DFT results

r2SCAN+rVV10 gives trigonal InSn4Sb7 (P3m1) a mean ε2 of the transitions between bands from 800 to 2500 nm of 119.3, a mean absorption of a small sphere in water from 700 to 1350 nm of 1.3 μm² per μm³ and a mean absorption of a small sphere in water from 400 to 700 nm of 6.0 μm² per μm³.

DFT-r2SCAN gives SrPd2Zn2 (I4/mmm) a mean ε2 of the transitions between bands from 800 to 2500 nm of 42.9, a mean absorption of a small sphere in water from 700 to 1350 nm of 5.0 μm² per μm³ and a mean absorption of a small sphere in water from 400 to 700 nm of 25.3 μm² per μm³.